{"formula": "isolated slab with 6 metal-atom layers built from bulk antipolar Pbca HfO₂ in the (010) orientation", "case": "ε∥ = +3% (biaxial), both faces clean, (hkl) in the 10.0 × 5.2 × 5.0 Å setting", "xc": "PBEsol on r2SCAN+rVV10 geometries", "remark": "not checked against measurements; it may have no barrier to the lower form; only metastable", "surface energy (mean of both faces, relative to the equally strained crystal) [J/m²]": 1.5, "energy relative to the bulk monoclinic (P21/c) phase without strain [meV per cation]": 522.4, "magnitude of the difference between its faces' vacuum levels [eV]": 0.00}
{"formula": "TiN", "sg": "Fm-3m", "case": "(223) surface, unreconstructed, vicinal to Ti-ended (111), second lowest-energy edge termination in PBEsol at midway chemical potentials, whose least coordinated atom is Ti with 3 neighbours, with 0.33 more N atoms per period than the crystal and its terraces would have", "xc": "PBEsol", "remark": "not checked against measurements", "surface energy (chemical potentials midway between the pure elements' limits) [J/m²]": 3.6}
{"formula": "Ir", "sg": "Fm-3m, No. 225", "case": "(11 9 -1) facet, unreconstructed (110) vicinal", "xc": "r2SCAN+rVV10 on rescaled PBEsol geometries", "remark": "not checked against measurements", "surface energy [J/m²]": 3.6}
{"formula": "free-standing (112) slab of tetragonal (P42/nmc) Hf₀.₅Zr₀.₅O₂ with 8 cation layers", "case": "indexed with a = 3.6 Å, b = 3.6 Å, c = 5.2 Å, Hf and Zr on alternating planes, each surface with 2 × (2 F in place of one O) per 37 Å²", "xc": "r2SCAN+rVV10", "remark": "not checked against measurements; it may have no barrier to the lower form; only metastable", "surface energy (mean of both faces, relative to the crystal and free HF and H2O at 0 K) [J/m²]": -0.5, "energy relative to the bulk monoclinic (P21/c) phase and free HF and H2O at 0 K [meV per cation]": -40.3, "energy above the lowest structure found for this film [meV per cation]": 20, "magnitude of the difference between its faces' vacuum levels [eV]": 0.01}
{"formula": "freestanding (-201)-oriented film of θ-phase Al₂O₃ (C2/m, 6 cation layers thick)", "case": "indexing cell 11.8 × 2.9 × 5.6 Å, surface cell 2×1, H₂O coverage per face: 2 per 41 Å²", "xc": "r2SCAN+rVV10", "remark": "this method missed its lab check", "surface energy (mean of both faces, relative to the crystal and free H2O at 0 K) [J/m²]": 0.0, "energy change from the bare film (per H2O taken up, negative if favorable) [eV]": -2.047}
{"formula": "a free-standing (101) film of 8 cation layers cut from monoclinic (P21/c) ZrO2", "case": "with 3 H2O taken up on each face per 42 Å² cell", "xc": "PBEsol on r2SCAN+rVV10 geometries", "remark": "the same calculation in r2SCAN+rVV10 missed its lab check", "surface energy (mean of both faces, relative to the crystal and free H2O at 0 K) [J/m²]": 0.0, "energy change from the bare film (per H2O taken up, negative if favorable) [eV]": -1.422}
{"formula": "free-standing fluorite (Fm-3m) CeO₂(111) slab with 5 cation layers", "case": "NH substituted for O on both faces, 3 per face per 51 Å² cell", "xc": "one-shot HSE06 on r2SCAN+rVV10 orbitals and geometries", "remark": "not checked against measurements", "surface energy (mean of both faces, relative to the crystal and free NH3 and H2O at 0 K) [J/m²]": 2.0, "energy relative to the bulk cubic (fluorite, Fm-3m) phase and free NH3 and H2O at 0 K [meV per cation]": 645.2, "energy change from the bare film (per O replaced by NH, taking up NH3 and giving off H2O, negative if favorable) [eV]": 1.298}
{"formula": "CoSi2", "case": "(597) surface, fluorite structure, unreconstructed, terrace ending in a whole Si-Co-Si layer, vicinal to (111), second lowest-energy edge termination in PBEsol at midway chemical potentials, whose least coordinated atom is Si with 5 neighbours, stoichiometric", "xc": "LDA on rescaled PBEsol geometries", "remark": "not checked against measurements", "surface energy [J/m²]": 2.1}
{"formula": "a free-standing (110) film of 10 cation layers cut from zinc blende (F-43m) GaN", "case": "indexed on a 4.5 × 4.5 × 4.5 Å cell, 2×2 cell, with 3 HF taken up on each face per 57 Å² cell", "xc": "LDA on r2SCAN+rVV10 geometries", "remark": "not checked against measurements", "surface energy (mean of both faces, relative to the crystal and free HF at 0 K) [J/m²]": -0.2, "energy relative to the bulk wurtzite (P63mc) phase and free HF at 0 K [meV per cation]": -18.4, "energy of the crystal that it was cut from relative to the bulk wurtzite (P63mc) phase [meV per cation]": 11.4, "energy change from the bare film (per HF taken up, negative if favorable) [eV]": -2.729}